DFT results

| Crystal | Space group | Theory | Result |
|---|---|---|---|
| RbAuC2 | P4/mmm | r²SCAN | E$_{f}$ 0.13 eV atom⁻¹ |
| RhF$_{6}$ | R$\bar{3}$, no. 148 | Slack's formula on r2SCAN's elastic constants | κ$_{lat}$ at 300 K from Slack's equation 0.5 W/(m K) |